Computed values

| formula | symmetry | case | functional | remark | result |
|---|---|---|---|---|---|
| AgPtZn2 | P4/mmm | - | LAK | - | density of states within about 0.2 eV of the Fermi energy 0.263 states/eV per atom |
| AlRbSiO4 | I-4 | - | r2SCAN | - | effective mass of electrons 0.50 m_e |
| Ga2In3P3As2 | R3m | - | MACE-MPA-0 (machine-learned potential) | without LO-TO splitting | highest optical phonon frequency at Γ 341 1/cm |
| OsYNaH6 | F-43m | under an applied pressure of 8 GPa | PBEsol | without LO-TO splitting | highest optical phonon frequency at Γ 1992 1/cm |